Calculated properties

When the gas-phase oxidative addition RhCp + SiH2Cl2 → Rh(SiH2Cl)CpCl is calculated with ωB97M-V//ωB97X-D3(BJ) (remark: this method missed its lab check on activation energies), the transition-state enthalpy at 298 K (relative to the separated reactants, singlet path, step 2 of 2) is -112.3 kJ/mol. We ran rev-vdW-DF2 on CH3NN on the (111) surface of platinum (remark: this method missed its lab check) and found that its formation energy (against CH4(g), NH3(g) and H2(g)) is 2.28 eV. We ran r2SCAN on HSE06 geometries on a Ga vacancy neighboring N-site F in GaN (charge 0, spin 1/2, about C1 symmetry, nucleus: Ga with 4 N at 1.92 to 1.95 Å, 1.92 Å from the atom with the most spin) and found that its quadrupole coupling eQVzz/h of ⁶⁹Ga is -10.5 MHz and its net spin on the atom (in its Voronoi cell) is -0.006 electrons. We ran HSE06-D3(BJ) on r2SCAN+rVV10 geometries on a parallel bilayer of CdI2-type ZnCl2 on H-MoTe2 in AbA AbC stacking (sites lettered from the bottom, anions in capitals, strained to a common lattice) (remark: not checked against measurements) and found that its electrostatic potential step (vacuum above minus below) is 75.1 mV. When Zr at the coincidence interface of Cu(111) with Si-terminated 3C-SiC(111) (one solute atom per 0.72 nm², matched at 13:9 surface cells, rotated by 13.9°, SiC strained by -1.4% and -1.4%) is calculated with GGA-PBEsol (remark: not checked against measurements; an idealized interface, with no sites tried inside the SiC), the segregation energy from a substitutional site in bulk Cu (negative if bound) (most stable site) is -1.01 eV. When interstitial O in amorphous In-Ga-Zn oxide (In:Ga:Zn = 2:1:3) (at a site where it rests at charge 0 as a peroxide ion, with O bonded to Zn at 1.95 Å, Zn at 2.13 Å, In at 2.24 Å, and O bonded to Zn at 2.02 Å, Ga at 2.16 Å, Zn at 2.47 Å) is calculated with HSE (remark: a learned potential made the glass; not checked against measurements, and a related check on crystals missed; a single hole may be bound too weakly; one site in one model; a lower form of another sort isn't counted), the transition level below conduction band (0/-1) is -0.09 eV and the transition level above valence band (0/-1) is 2.30 eV. When Si–Si bond cleavage in SiH2(OH)-Si(SiH3)2GeH3 (SiGe cluster model) by H2O in aqueous solution (3 further explicit waters, in pure water, direct path with no adduct) is calculated with r2SCAN-D4/SMD//B3LYP-D4 (remark: this method missed its lab check), the Gibbs energy of the reactant complex relative to the separated reactants (25 °C) is 12.3 kJ/mol, the Gibbs energy of the first transition state relative to the separated reactants (Si-O forms, Si-Si breaks and H transfer, 25 °C) is 67.8 kJ/mol, the Gibbs energy of the intermediate relative to the separated reactants (with the bond broken and a new group on the center, 25 °C) is 44.0 kJ/mol, the Gibbs energy of the second transition state relative to the separated reactants (H transfer, 25 °C) is 39.6 kJ/mol and the Gibbs energy of the product complex relative to the separated reactants (25 °C) is -67.1 kJ/mol. When the reaction Ta(CH3O)2(NH)* + H* → Ta(CH3O)(NH)* + CH3OH* on N-terminated ε-TaN(10-11) is calculated with RPBE//rev-vdW-DF2 (remark: this method puts whole depositions too far uphill), the reaction energy (each species adsorbed separately) is 1.58 eV. When an In atom (neighbours O at 2.10, 2.12, 2.13, 2.20, 2.21 and 2.60 Å; nearest metal Ga at 2.92 Å; 4.95 Å from the defect) at an O vacancy (charge +1; the missing O was bonded to 1 In, 1 Ga and 1 Zn; nearest metals Ga at 1.9 Å, Zn at 2.1 Å, Zn at 2.6 Å, In at 3.0 Å and Ga at 3.7 Å) in amorphous oxide with a metal composition of In:Ga:Zn = 2:1:2 is calculated with LAK on r2SCAN geometries (remark: a learned potential made the glass; this form is never the stable one in HSE06), the net s spin on the atom (in its PAW sphere) is 0.003 electrons, the net p spin on the atom (in its PAW sphere) is 0.005 electrons and the net d spin on the atom (in its PAW sphere) is 0.002 electrons. When an O atom (neighbours Zn at 1.99 Å (which has 4 O), In at 2.12 Å (5 O), In at 2.21 Å (5 O), In at 2.25 Å (6 O)) in amorphous oxide with a metal composition of In:Ga:Zn = 2:2:1 (defect-free, quenched sample 5) is calculated with LAK ΔSCF on r2SCAN geometries (remark: not checked against measurements; a learned potential made the glass), the core-level O 1s binding-energy shift (relative to its element's mean in the defect-free film) is 0.01 eV. When the NO(ads) layer on hex-MoSi2(10-11) (Si-term.) (1.07 nm² cell) is calculated with rev-vdW-DF2 (remark: the surface itself rearranges), the work function (8.4 per nm²) is 6.59 eV and the mean Bader charge per adsorbate (8.4 per nm²) is -1.83 e. When a surface Co atom (bonded to 7 Si, and to Ge of the adsorbate; 0.4 Å below the adsorbate-free surface's top heavy atom) beside reacted GeCl4 (split into Cl3Ge (on Co and Si) and Cl (on Co and Si)) on clean Si-Co-Si trilayer-terminated CoSi2(111) (coverage 0.91 per nm²) is calculated with RPBE ΔSCF on r2SCAN+rVV10 geometries (remark: its lab check passed, but had no case like this; its calibration, in a metal, may not carry over; other products may be lower), the core-level Co 2p3/2 binding energy (from the Fermi level, calibrated to one measured line) is 778.73 eV.